Computed values

GGA-PBEsol predicts that ZrVSe₄ (space group #7) (-2.4% biaxial strain in the (001) plane) has a longest distance from Se to its first shell of neighbours of 2.707 Å and a strain normal to the (001) plane of 2.280 %.

r2SCAN+D3(BJ) gives Mo4S4SeTe3 (space group Pm) (-0.5% biaxial strain in the (001) plane) a longest distance from Se to its first shell of neighbours of 2.542 Å and a strain normal to the (001) plane of 0.232 %.

GGA-PBEsol predicts that Pb₄SSe₂Te (space group #12) (-1% uniaxial strain along [010]) has a longest distance from Se to its first shell of neighbours of 3.075 Å and a mean transverse strain of 0.328 %.

r2SCAN+D3(BJ) gives Se₃Cl₂ (space group #14) (+1.2% uniaxial strain along [100]) a longest distance from Se to its first shell of neighbours of 2.518 Å and a mean transverse strain of -0.227 %.

PBE+D3(BJ) predicts that W4SeTe7 (space group Pm) (-3% biaxial strain in the (001) plane) has a longest distance from Se to its first shell of neighbours of 2.644 Å and a strain normal to the (001) plane of 3.601 %.

PBE+D3(BJ) predicts that InGaSeTe (space group #8) (+0.75% biaxial strain in the (100) plane) has a longest distance from Se to its first shell of neighbours of 2.661 Å and a strain normal to the (100) plane of -0.579 %.

r2SCAN+D3(BJ) gives Nb₂WMoSe₈ (space group #25) (+0.5% biaxial strain in the (010) plane) a longest distance from Se to its first shell of neighbours of 2.609 Å.

rVV10 gives Ge₄SSe₃ (space group #6) (+1.2% uniaxial strain along [100]) a longest distance from Se to its first shell of neighbours of 2.634 Å and a mean transverse strain of -0.366 %.